Computed values

| crystal | symmetry | case | theory | remark | result |
|---|---|---|---|---|---|
| the reaction CH3CH* → CH3* + CH* on Si-terminated Mo3Si(110) | - | - | rev-vdW-DF2 | not checked against measurements | surface reaction energy ΔE, each adsorbate in its own cell -0.01 eV |
| cleavage of the Si–Ge bond by aqueous OH⁻ in the SiH2(OH)-Ge(SiH3)3 cluster model of SiGe | - | reactants plus 3 explicit H2O, etchant conc. 1 M, direct non-adduct route | B3LYP-D4/C-PCM | this method missed its lab check; ωB97M-V's barriers for Ge and SiGe are far above those from measured etch rates | Gibbs energy change at 25 °C on going from the structure at the foot of the ωB97M-V barrier to the one at its top 72.6 kJ/mol |
| Ba-alloyed SrTiO3 perovskite with 3 Ba on the Sr sublattice per 4 formula units | - | lowest arrangement found, (001) film clamped to the lattice of SrMoO3, space group Pm, pseudocubic axes a ≤ b, single domain at 0 K and fixed strain | LDA | the same calculation in r2SCAN+rVV10 missed its lab check; for one orientation of the dopants; seems to include a switch that may be irreversible; the cell is polar, so this may be a frozen ferroelectric's response; r2SCAN+rVV10 missed a lab check of how strain shifts anatase's soft mode; omits the quantum motion that keeps real SrTiO3 non-polar | field-induced polarization perpendicular to the film at 1 MV/cm, for the softer field polarity 40.06 μC/cm²; ESD (1 MV/cm, field normal to film, softer sense) 4.18 J/cm³ |
| Ge(110):H | - | reaction BH3(g) + H* → BH2* + H2(g) (exchange with a surface group; the two bonds swap partners) at a surface Ge atom, 1.36 nm² supercell | RPBE//r2SCAN+rVV10 | not checked against measurements | E(separated products) − E(separated reactants) -0.08 eV |
| H2O* -> OH* + H* on δ-Ni2Si(100) with Ni termination, in the b < a < c setting | - | - | rev-vdW-DF2 | not checked against measurements | surface reaction energy ΔE, each adsorbate in its own cell -0.27 eV |
| Si | Fd-3m | fully relaxed (110)[1-10] shear deformation | r2SCAN | - | volume strain εV under 42% applied shear strain -7.5 % |
| La/Al co-doped CaTiO3 perovskite (6 La replacing Ca and 6 Al replacing Ti per 8 f.u.) | - | one quasi-random cell, stress-free, space group Amm2, pseudocubic axes a ≤ b ≤ c | r2SCAN+rVV10 | this method missed its lab check | soft phonon frequency for polarization along a 166 cm-1; soft-mode wavenumber along b 162 cm-1; soft-mode frequency (E ∥ c) 162 cm-1; a-axis soft-mode contribution normalized to the a-axis ionic dielectric constant 0.52; soft-mode fraction of the ionic dielectric constant along b 0.32; soft-mode fraction of the ionic dielectric tensor component ε_ion,cc 0.32 |
| bare NiAl(110) | - | adsorbed atomic S, coverage 1.08 per nm² | r2SCAN on r2SCAN+rVV10 geometries | - | work function after adsorption 4.90 eV |
| Y-substituted SrHfO3 perovskite (2 Y replacing Sr, 1 Sr vacancy, 8-f.u. cell) | - | lowest-energy configuration found, zero stress, space group Pm, pseudocubic axes a ≤ b ≤ c, single-domain response at 0 K and constant strain | LDA | the same calculation in r2SCAN+rVV10 missed its lab check | average total (electronic + ionic) dielectric constant 23.5; static dielectric constant along a 26.0; static permittivity in the b direction 22.8; static permittivity parallel to the c axis 21.6 |
| RhSi | Pnma | Rh on Si's site paired with one Si vacancy | r2SCAN + transition-state theory with r2SCAN vibrations | this method missed its lab check on diffusion in compounds; a lower path may exist | log10 of the defect diffusion coefficient along the b axis in cm²/s at 300 °C -10.4 |
| amorphous HfO2 on an amorphous Al2O3 substrate | - | O atom (bonded to 1 Al at 1.74 Å and 2 Hf at 2.07 to 2.12 Å; 2.3 Å from the defect's centre; 0.5 Å into the amorphous Al2O3 from the interface) at an O vacancy (charge 0; 1.9 Å into the amorphous Al2O3 from the interface) in a stack | r2SCAN ΔSCF on HSE06 geometries | atoms' shifts narrowly missed their lab check; one small model of the interface | change in the same atom's O 1s binding energy on introducing the defect 0.17 eV |
| amorphous 4:2:3 indium-gallium-zinc oxide | - | In atom (bonded to 5 O; 2.49 Å from the defect) at an O vacancy (charge 0; the missing O was bonded to 2 In and 2 Ga; nearest metals Ga at 1.5 Å, Ga at 1.9 Å, In at 2.4 Å, In at 2.5 Å and Zn at 3.5 Å) | r2SCAN | not checked against measurements; a learned potential made the glass; it may ionize in a larger cell; with the core hole its sign may differ | In 1s BE shift (initial state only) vs. mean In BE of the defect-free film 0.16 eV; initial-state In 1s core-level binding energy shift relative to the same atom in the defect-free structure 0.09 eV |